Computed values

According to r²SCAN, Ba2LuAuO6 (space group Fm-3m) has an E_form of -2.3 eV per atom.

At the r2SCAN+rVV10 level, orthorhombic CsEuS4Si (space group P212121) shows an E_form of -1.5 eV per atom.

According to r²SCAN, Ti2RuIn (space group P4/mmm) has an E_form of -0.4 eV per atom.

According to r2SCAN+rVV10, triclinic C18H15N3O4 (space group P-1) has an E_form of -0.2 eV per atom.

According to r²SCAN, Sc3PdGa3Ge2 (space group P-62m) has an E_form of -0.8 eV per atom.

According to r2SCAN+U, triclinic Cl3Cu3O3Te (space group P-1) has an E_form of -0.9 eV per atom.

At the r2SCAN+rVV10 level, orthorhombic CsCuS2SeZr (space group Cmcm) shows an E_form of -1.4 eV per atom.

According to r²SCAN, Hf4V2C3S3 (space group C2/c) has an E_form of -1.2 eV per atom.

According to r2SCAN+rVV10, tetragonal In2SnTe (space group I-42d) has an E_form of -0.2 eV per atom.

According to r²SCAN, Y3CuAu2 (space group P-3m1) has an E_form of -0.7 eV per atom.

According to r2SCAN+rVV10, orthorhombic Cl3CuFRb2 (space group Amm2) has an E_form of -1.9 eV per atom.

According to r2SCAN+rVV10, hexagonal GeLiN (space group P63mc) has an E_form of -0.4 eV per atom.

According to r²SCAN, monoclinic La2Sn4Y3 (space group P21/c) has an E_form of -1.0 eV per atom.

At the r2SCAN+rVV10 level, monoclinic Br6In2Pa (space group P21/c) shows an E_form of -1.3 eV per atom.

According to r2SCAN+U, orthorhombic F8In2NpSr (space group Pmmm) has an E_form of -3.3 eV per atom.

At the r²SCAN level, orthorhombic Ga2La3Rh (space group Pnma) shows an E_form of -0.7 eV per atom.

According to r²SCAN, orthorhombic Ru5Ta2V (space group Pbam) has an E_form of -0.4 eV per atom.

According to r²SCAN, tetragonal MnRh2Zn (space group P4/mmm) has an E_form of -0.5 eV per atom.

According to r2SCAN+rVV10, Al2Se2S (space group I41md) has an E_form of -1.0 eV per atom.

At the r²SCAN level, orthorhombic AuRh2Zn3 (space group Cmmm) shows an E_form of -0.4 eV per atom.

According to r²SCAN, V2NiPd3 (space group Pmm2) has an E_form of -0.3 eV per atom.

According to r²SCAN, orthorhombic AgHf4In (space group Cmmm) has an E_form of -0.1 eV per atom.

At the r²SCAN level, rhombohedral Hf2Ni3Sn2 (space group R3m) shows an E_form of -0.5 eV per atom.

At the r²SCAN level, cubic AsNi7 (space group Fm-3m) shows an E_form of -0.1 eV per atom.

When In3La (Pm-3m) is measured, the formation enthalpy is -209 kJ/mol (AuCu3 type, 298 K, calorimetry). At the r²SCAN level, cubic In3La (space group Pm-3m) shows an E_form of -0.6 eV per atom.

At the r²SCAN level, rhombohedral Hf3N4U (space group R-3m) shows an E_form of -1.8 eV per atom.

According to r²SCAN, monoclinic As2CoPdZr4 (space group Pm) has an E_form of -0.9 eV per atom.

At the r²SCAN level, triclinic GeSi15 (space group P1) shows an E_form of 0.0 eV per atom.

According to r2SCAN+U, Cs2UI2Br4 (space group I4/mmm) has an E_form of -1.8 eV per atom.

At the r²SCAN level, Sc5CuAu4 (space group P4/mmm) shows an E_form of -0.7 eV per atom.

According to r²SCAN, cubic MgPdPtSn (space group F-43m) has an E_form of -0.7 eV per atom.

At the r2SCAN+rVV10 level, triclinic C7H14BrNO (space group P-1) shows an E_form of -0.2 eV per atom.